Computed values

When monoclinic SnC2H6F2 in P21/c is calculated with r²SCAN+rVV10, the ¹¹⁹Sn quadrupole splitting is 4.97 mm/s.

When cubic Cs2CaSnF6 in Fm-3m is calculated with r2SCAN meta-GGA, the ¹¹⁹Sn quadrupole splitting is 0.00 mm/s.